Computed values

formula; space group; functional; bulk modulus [GPa]
orthorhombic Hf3Co; Cmcm; r2SCAN; 118
Mg15Cd; P-6m2; r2SCAN; 41
monoclinic Zn16CrHf7O32; C2/m; r2SCAN; 103
orthorhombic GdSI; Pmmn; r²SCAN+rVV10; 21